Relaxed structures from a DFT study of Ge on Si's site at the 90° Shockley partial in Si (Fd-3m)

They can include metastable forms and reference structures, such as a clean host or a free molecule. Learned potentials proposed many of the starting structures, and made any amorphous part.

The defect in the dipole's cell (GeSi575, charge +2), relaxed in r2SCAN:
576
Lattice="18.8433 -18.9121 -0.0004 21.0148 18.9121 -0.0003 0 0 15.3992" pbc="T T T"
Si 23.079 -12.992 0.048
Si 18.667 -12.201 0.044
Si 25.255 -12.159 0.037
Si 11.928 -9.846 0.036
Si 18.634 -9.838 -0.001
Si 14.166 -9.047 0.002
Si 9.706 -5.787 0.05
Si 30.717 5.801 0.049
Si 26.256 9.064 0.001
Si 21.788 9.852 -0.001
Si 28.495 9.861 0.035
Si 15.169 12.17 0.036
Si 21.756 12.215 0.045
Si 17.344 13.003 0.047
Si 21.004 -16.152 0.109
Si 16.553 -15.347 0.098
Si 16.45 -12.986 0.052
Si 7.477 -6.653 0.056
Si 9.696 -3.372 0.071
Si 31.781 -2.888 0.126
Si 5.07 -2.749 0.114
Si 35.353 2.761 0.112
Si 8.647 2.894 0.131
Si 30.728 3.385 0.069
Si 4.342 3.566 0.106
Si 32.947 6.668 0.054
Si 23.973 12.999 0.053
Si 17.239 15.358 0.106
Si 23.87 15.36 0.1
Si 19.42 16.163 0.109
Si 37.942 -0.39 0.201
Si 2.481 0.402 0.201
Si 4.738 -0.394 0.267
Si 35.685 0.405 0.268
Si 31.345 -0.609 0.527
Si 9.089 0.617 0.535
Si 29.076 -0.63 1.39
Si 11.359 0.625 1.423
Si 15.742 -0.396 1.686
Si 22.408 -0.381 1.744
Si 18.004 0.395 1.747
Si 24.668 0.41 1.681
Si 26.37 -5.921 1.838
Si 26.432 -3.582 1.798
Si 13.148 -3.474 1.823
Si 19.899 -3.538 1.822
Si 28.65 -2.903 1.777
Si 15.447 -2.742 1.816
Si 22.134 -2.733 1.81
Si 18.287 2.745 1.81
Si 24.976 2.756 1.817
Si 11.776 2.908 1.781
Si 27.275 3.498 1.819
Si 13.99 3.595 1.797
Si 20.522 3.551 1.821
Si 14.053 5.934 1.84
Si 15.29 -9.836 1.931
Si 21.943 -9.842 1.918
Si 28.519 -9.797 1.862
Si 17.522 -9.054 1.918
Si 24.141 -9.037 1.906
Si 30.738 -6.787 1.857
Si 17.557 -6.689 1.874
Si 24.163 -6.691 1.863
Si 13.084 -5.854 1.879
Si 19.789 -5.9 1.864
Si 20.634 5.912 1.865
Si 27.338 5.875 1.876
Si 16.259 6.703 1.861
Si 22.866 6.703 1.874
Si 9.685 6.798 1.858
Si 16.282 9.049 1.906
Si 22.901 9.068 1.919
Si 11.904 9.809 1.862
Si 18.479 9.854 1.917
Si 25.132 9.85 1.932
Si 17.69 -16.14 2.031
Si 19.892 -15.35 2.025
Si 13.087 -13.013 1.985
Si 19.781 -12.992 1.975
Si 15.314 -12.208 1.971
Si 21.981 -12.199 1.966
Si 10.814 -9.022 1.962
Si 10.827 -6.619 1.963
Si 32.919 -5.981 1.966
Si 6.321 -5.886 1.986
Si 32.857 -3.649 2.041
Si 6.246 -3.514 2.026
Si 34.986 -2.755 2.041
Si 8.468 -2.65 2.032
Si 31.955 2.661 2.031
Si 5.437 2.766 2.042
Si 34.177 3.526 2.023
Si 7.568 3.659 2.043
Si 7.505 5.991 1.969
Si 29.597 6.635 1.961
Si 29.61 9.038 1.961
Si 18.442 12.212 1.966
Si 25.109 12.222 1.972
Si 20.642 13.004 1.975
Si 20.532 15.363 2.026
Si 22.734 16.152 2.032
Si 1.408 -0.399 2.12
Si 39.016 0.411 2.12
Si 34.616 -0.408 2.216
Si 5.805 0.419 2.215
Si 8.085 -0.314 2.396
Si 32.334 0.324 2.396
Si 12.373 -0.307 3.416
Ge 28.041 0.326 3.409
Si 25.714 -0.403 3.588
Si 14.666 0.404 3.587
Si 29.651 -3.743 3.733
Si 16.551 -3.537 3.747
Si 23.197 -3.531 3.74
Si 18.811 -2.75 3.743
Si 25.418 -2.745 3.716
Si 12.024 -2.648 3.74
Si 19.082 -0.397 3.678
Si 21.336 0.41 3.678
Si 14.998 2.748 3.715
Si 28.403 2.702 3.742
Si 21.611 2.763 3.743
Si 17.219 3.538 3.737
Si 23.871 3.552 3.745
Si 10.773 3.756 3.731
Si 18.633 -9.839 3.849
Si 25.224 -9.823 3.836
Si 20.849 -9.049 3.837
Si 27.422 -9.047 3.788
Si 14.197 -6.665 3.809
Si 20.88 -6.689 3.794
Si 27.425 -6.726 3.769
Si 29.645 -6.049 3.769
Si 16.45 -5.901 3.794
Si 23.094 -5.888 3.783
Si 17.326 5.896 3.783
Si 23.974 5.916 3.795
Si 10.778 6.061 3.772
Si 12.998 6.739 3.768
Si 19.54 6.699 3.793
Si 26.227 6.682 3.809
Si 13.001 9.059 3.79
Si 19.573 9.061 3.838
Si 15.199 9.835 3.835
Si 21.789 9.852 3.849
Si 16.553 -15.348 3.947
Si 16.45 -12.986 3.902
Si 23.079 -12.992 3.897
Si 18.667 -12.202 3.893
Si 25.255 -12.158 3.887
Si 11.929 -9.843 3.886
Si 14.167 -9.045 3.852
Si 7.477 -6.654 3.906
Si 9.706 -5.787 3.9
Si 9.696 -3.373 3.921
Si 30.733 3.396 3.92
Si 30.72 5.808 3.899
Si 32.949 6.672 3.904
Si 26.257 9.062 3.852
Si 28.496 9.86 3.886
Si 15.169 12.17 3.887
Si 21.756 12.215 3.894
Si 17.344 13.003 3.897
Si 23.973 12.999 3.903
Si 23.871 15.36 3.949
Si 21.004 -16.152 3.958
Si 31.779 -2.885 3.978
Si 5.07 -2.749 3.964
Si 35.354 2.761 3.961
Si 8.647 2.894 3.981
Si 4.342 3.566 3.956
Si 17.239 15.359 3.956
Si 19.42 16.163 3.959
Si 4.738 -0.394 4.116
Si 37.943 -0.39 4.05
Si 2.481 0.402 4.051
Si 35.686 0.406 4.117
Si 31.34 -0.609 4.39
Si 9.089 0.617 4.385
Si 29.08 -0.624 5.294
Si 11.359 0.625 5.272
Si 15.743 -0.396 5.536
Si 24.668 0.41 5.541
Si 28.648 -2.901 5.635
Si 22.409 -0.382 5.601
Si 18.004 0.394 5.597
Si 11.776 2.908 5.63
Si 13.99 3.595 5.647
Si 28.519 -9.797 5.712
Si 30.737 -6.786 5.707
Si 17.557 -6.689 5.724
Si 24.163 -6.691 5.713
Si 13.084 -5.854 5.729
Si 19.789 -5.9 5.714
Si 26.369 -5.922 5.689
Si 26.432 -3.583 5.65
Si 13.148 -3.474 5.673
Si 19.899 -3.538 5.673
Si 15.447 -2.742 5.666
Si 22.134 -2.734 5.661
Si 18.287 2.745 5.66
Si 24.975 2.756 5.665
Si 27.274 3.497 5.677
Si 20.522 3.551 5.671
Si 14.053 5.934 5.689
Si 20.634 5.912 5.715
Si 27.338 5.875 5.733
Si 16.259 6.703 5.711
Si 22.866 6.702 5.724
Si 9.685 6.799 5.708
Si 11.904 9.81 5.712
Si 13.088 -13.012 5.835
Si 19.781 -12.992 5.825
Si 15.315 -12.207 5.821
Si 21.981 -12.199 5.815
Si 15.291 -9.835 5.781
Si 21.943 -9.842 5.768
Si 17.522 -9.054 5.768
Si 10.814 -9.022 5.812
Si 24.141 -9.037 5.756
Si 10.827 -6.619 5.813
Si 32.918 -5.98 5.817
Si 6.321 -5.886 5.836
Si 7.505 5.991 5.819
Si 29.597 6.635 5.813
Si 16.282 9.049 5.756
Si 29.61 9.038 5.812
Si 22.901 9.067 5.769
Si 18.479 9.854 5.767
Si 25.132 9.85 5.782
Si 18.442 12.212 5.816
Si 25.109 12.221 5.822
Si 20.642 13.004 5.825
Si 17.69 -16.14 5.881
Si 19.892 -15.35 5.875
Si 32.856 -3.648 5.892
Si 6.246 -3.514 5.876
Si 34.986 -2.754 5.891
Si 8.468 -2.65 5.882
Si 31.957 2.663 5.881
Si 5.437 2.766 5.892
Si 34.179 3.527 5.873
Si 7.568 3.659 5.893
Si 20.532 15.363 5.876
Si 22.734 16.152 5.882
Si 1.409 -0.399 5.97
Si 39.016 0.411 5.969
Si 34.621 -0.406 6.067
Si 5.806 0.42 6.064
Si 8.085 -0.314 6.245
Si 32.343 0.327 6.247
Si 12.373 -0.307 7.266
Si 28.051 0.318 7.27
Si 25.755 -0.392 7.435
Si 14.666 0.404 7.436
Si 19.08 -0.398 7.529
Si 21.333 0.411 7.53
Si 27.422 -9.048 7.638
Si 20.883 -6.686 7.644
Si 27.424 -6.728 7.619
Si 29.645 -6.052 7.622
Si 16.449 -5.902 7.644
Si 23.097 -5.885 7.632
Si 29.65 -3.749 7.585
Si 16.551 -3.538 7.597
Si 23.203 -3.525 7.59
Si 18.811 -2.751 7.593
Si 25.424 -2.735 7.566
Si 12.024 -2.648 7.59
Si 14.998 2.748 7.564
Si 28.399 2.661 7.589
Si 21.611 2.763 7.593
Si 17.219 3.538 7.587
Si 23.872 3.551 7.595
Si 10.773 3.756 7.58
Si 17.326 5.896 7.632
Si 23.973 5.916 7.645
Si 10.778 6.061 7.622
Si 12.998 6.739 7.618
Si 19.54 6.699 7.643
Si 13.001 9.059 7.639
Si 23.079 -12.992 7.747
Si 18.668 -12.201 7.743
Si 25.255 -12.159 7.737
Si 11.928 -9.846 7.735
Si 18.634 -9.838 7.699
Si 25.223 -9.824 7.686
Si 14.166 -9.047 7.702
Si 20.85 -9.048 7.687
Si 14.196 -6.666 7.659
Si 30.717 5.801 7.749
Si 26.225 6.684 7.661
Si 19.574 9.061 7.688
Si 26.257 9.064 7.703
Si 15.199 9.835 7.684
Si 21.789 9.852 7.699
Si 28.496 9.861 7.736
Si 15.169 12.17 7.737
Si 21.756 12.214 7.744
Si 17.344 13.003 7.747
Si 21.004 -16.152 7.808
Si 16.554 -15.347 7.798
Si 16.451 -12.985 7.752
Si 7.477 -6.653 7.756
Si 9.706 -5.787 7.75
Si 9.696 -3.372 7.771
Si 31.776 -2.883 7.828
Si 5.07 -2.749 7.814
Si 35.355 2.761 7.812
Si 8.647 2.894 7.83
Si 30.728 3.386 7.769
Si 4.342 3.566 7.806
Si 32.947 6.668 7.754
Si 23.973 12.999 7.753
Si 17.239 15.359 7.806
Si 23.871 15.36 7.799
Si 19.42 16.163 7.809
Si 37.945 -0.39 7.901
Si 2.482 0.402 7.901
Si 4.738 -0.394 7.966
Si 35.689 0.406 7.968
Si 31.335 -0.605 8.234
Si 9.089 0.617 8.235
Si 29.063 -0.613 9.125
Si 11.359 0.625 9.122
Si 15.742 -0.396 9.386
Si 22.416 -0.382 9.447
Si 18.003 0.395 9.447
Si 24.678 0.409 9.384
Si 26.369 -5.921 9.539
Si 26.432 -3.582 9.499
Si 13.148 -3.474 9.523
Si 19.9 -3.538 9.522
Si 28.647 -2.896 9.481
Si 15.447 -2.743 9.516
Si 22.135 -2.733 9.511
Si 18.287 2.745 9.51
Si 24.976 2.755 9.515
Si 11.776 2.908 9.48
Si 27.275 3.488 9.521
Si 13.99 3.595 9.496
Si 20.522 3.551 9.521
Si 14.053 5.934 9.539
Si 15.291 -9.835 9.631
Si 21.944 -9.842 9.617
Si 28.519 -9.798 9.562
Si 17.522 -9.054 9.618
Si 24.141 -9.037 9.605
Si 30.738 -6.788 9.558
Si 17.557 -6.689 9.574
Si 24.163 -6.691 9.563
Si 13.083 -5.855 9.579
Si 19.789 -5.899 9.564
Si 20.633 5.912 9.565
Si 27.339 5.868 9.579
Si 16.259 6.702 9.561
Si 22.865 6.702 9.574
Si 9.685 6.798 9.557
Si 16.283 9.048 9.605
Si 22.901 9.067 9.619
Si 11.905 9.808 9.562
Si 18.479 9.854 9.617
Si 25.132 9.851 9.632
Si 17.69 -16.14 9.731
Si 19.892 -15.35 9.725
Si 13.087 -13.013 9.685
Si 19.781 -12.991 9.675
Si 15.314 -12.207 9.671
Si 21.981 -12.199 9.665
Si 10.813 -9.023 9.661
Si 10.827 -6.62 9.663
Si 32.918 -5.979 9.666
Si 6.321 -5.886 9.686
Si 32.855 -3.647 9.74
Si 6.246 -3.514 9.726
Si 34.986 -2.755 9.74
Si 8.468 -2.65 9.732
Si 31.956 2.661 9.731
Si 5.437 2.766 9.742
Si 34.178 3.527 9.723
Si 7.568 3.659 9.742
Si 7.505 5.99 9.669
Si 29.596 6.633 9.662
Si 29.61 9.037 9.662
Si 18.443 12.212 9.666
Si 25.109 12.222 9.673
Si 20.643 13.004 9.675
Si 20.533 15.363 9.725
Si 22.734 16.152 9.732
Si 1.41 -0.398 9.819
Si 39.017 0.411 9.819
Si 34.62 -0.407 9.915
Si 5.805 0.42 9.914
Si 8.085 -0.314 10.095
Si 32.339 0.325 10.094
Si 12.372 -0.307 11.116
Si 28.048 0.32 11.116
Si 25.754 -0.391 11.286
Si 14.665 0.404 11.286
Si 29.649 -3.745 11.432
Si 16.551 -3.538 11.446
Si 23.203 -3.525 11.44
Si 18.811 -2.751 11.443
Si 25.425 -2.735 11.415
Si 12.024 -2.648 11.44
Si 19.083 -0.398 11.378
Si 21.338 0.41 11.377
Si 14.998 2.748 11.414
Si 28.398 2.661 11.44
Si 21.611 2.763 11.443
Si 17.219 3.538 11.437
Si 23.872 3.551 11.445
Si 10.773 3.756 11.43
Si 18.634 -9.838 11.548
Si 25.224 -9.824 11.536
Si 20.85 -9.048 11.537
Si 27.422 -9.047 11.488
Si 14.196 -6.666 11.509
Si 20.883 -6.686 11.494
Si 27.424 -6.727 11.469
Si 29.645 -6.05 11.469
Si 16.449 -5.902 11.494
Si 23.097 -5.884 11.482
Si 17.325 5.897 11.482
Si 23.974 5.915 11.494
Si 10.778 6.06 11.472
Si 12.998 6.738 11.468
Si 19.539 6.699 11.493
Si 26.227 6.68 11.508
Si 13.002 9.058 11.489
Si 19.573 9.061 11.538
Si 15.2 9.834 11.534
Si 21.788 9.851 11.548
Si 16.554 -15.347 11.647
Si 16.45 -12.985 11.602
Si 23.079 -12.992 11.597
Si 18.667 -12.201 11.593
Si 25.255 -12.159 11.587
Si 11.928 -9.846 11.585
Si 14.166 -9.047 11.551
Si 7.476 -6.654 11.605
Si 9.706 -5.788 11.6
Si 9.696 -3.373 11.62
Si 30.727 3.385 11.618
Si 30.717 5.8 11.599
Si 32.947 6.667 11.604
Si 26.257 9.061 11.552
Si 28.495 9.86 11.585
Si 15.169 12.169 11.585
Si 21.756 12.215 11.594
Si 17.344 13.003 11.596
Si 23.972 13 11.603
Si 23.87 15.361 11.649
Si 21.004 -16.152 11.658
Si 31.777 -2.884 11.677
Si 5.07 -2.749 11.664
Si 37.944 -0.39 11.75
Si 35.354 2.761 11.661
Si 8.647 2.894 11.68
Si 4.342 3.566 11.656
Si 17.24 15.358 11.655
Si 19.42 16.163 11.658
Si 4.738 -0.394 11.816
Si 2.482 0.402 11.751
Si 35.688 0.406 11.816
Si 31.335 -0.605 12.082
Si 9.088 0.617 12.085
Si 29.063 -0.613 12.968
Si 11.359 0.625 12.972
Si 15.742 -0.396 13.235
Si 24.677 0.409 13.235
Si 26.433 -3.582 13.349
Si 28.648 -2.896 13.331
Si 22.415 -0.382 13.297
Si 18.003 0.395 13.295
Si 11.776 2.907 13.33
Si 13.99 3.594 13.346
Si 28.519 -9.798 13.411
Si 30.738 -6.788 13.405
Si 17.557 -6.689 13.424
Si 24.164 -6.691 13.413
Si 13.083 -5.855 13.429
Si 19.789 -5.899 13.414
Si 26.37 -5.921 13.388
Si 13.148 -3.474 13.372
Si 19.9 -3.538 13.372
Si 15.447 -2.742 13.365
Si 22.135 -2.733 13.36
Si 18.287 2.745 13.36
Si 24.976 2.755 13.366
Si 27.275 3.488 13.372
Si 20.522 3.551 13.37
Si 14.053 5.933 13.389
Si 20.634 5.912 13.414
Si 27.339 5.868 13.43
Si 16.259 6.703 13.411
Si 22.865 6.702 13.423
Si 9.685 6.798 13.407
Si 11.905 9.808 13.411
Si 13.087 -13.013 13.535
Si 19.781 -12.992 13.524
Si 15.314 -12.207 13.521
Si 21.981 -12.199 13.515
Si 15.291 -9.836 13.481
Si 21.944 -9.842 13.467
Si 17.522 -9.054 13.468
Si 10.813 -9.023 13.511
Si 24.141 -9.037 13.455
Si 10.827 -6.62 13.512
Si 32.919 -5.981 13.515
Si 6.321 -5.886 13.536
Si 7.505 5.991 13.519
Si 29.596 6.633 13.512
Si 16.282 9.049 13.455
Si 29.61 9.037 13.511
Si 22.901 9.067 13.469
Si 18.479 9.854 13.467
Si 25.132 9.851 13.48
Si 18.442 12.212 13.516
Si 25.109 12.222 13.521
Si 20.642 13.004 13.525
Si 17.689 -16.14 13.58
Si 19.892 -15.35 13.574
Si 32.858 -3.65 13.588
Si 6.246 -3.514 13.575
Si 34.988 -2.755 13.589
Si 8.468 -2.65 13.582
Si 31.956 2.661 13.58
Si 5.437 2.766 13.592
Si 34.178 3.527 13.572
Si 7.568 3.659 13.592
Si 20.532 15.363 13.575
Si 22.734 16.152 13.582
Si 1.409 -0.399 13.669
Si 39.016 0.411 13.669
Si 34.621 -0.408 13.763
Si 5.805 0.42 13.764
Si 8.085 -0.314 13.945
Si 32.342 0.325 13.94
Si 12.373 -0.307 14.966
Si 28.047 0.32 14.958
Si 25.753 -0.392 15.136
Si 14.666 0.404 15.136
Si 19.079 -0.397 15.226
Si 21.332 0.411 15.225
Si 27.422 -9.048 15.338
Si 20.883 -6.686 15.343
Si 27.425 -6.727 15.318
Si 29.646 -6.053 15.317
Si 16.449 -5.902 15.343
Si 23.097 -5.884 15.332
Si 29.653 -3.749 15.279
Si 16.55 -3.538 15.296
Si 23.203 -3.525 15.289
Si 18.81 -2.751 15.292
Si 25.424 -2.736 15.264
Si 12.024 -2.648 15.289
Si 14.998 2.748 15.264
Si 28.399 2.661 15.29
Si 21.611 2.763 15.293
Si 17.219 3.538 15.287
Si 23.872 3.551 15.296
Si 10.773 3.756 15.28
Si 17.326 5.897 15.332
Si 23.973 5.916 15.344
Si 10.778 6.061 15.321
Si 12.998 6.738 15.317
Si 19.54 6.699 15.343
Si 13.001 9.059 15.339
Si 25.224 -9.824 15.386
Si 20.85 -9.048 15.387
Si 14.196 -6.666 15.358
Si 26.225 6.685 15.356
Si 19.573 9.061 15.388
Si 15.2 9.834 15.384
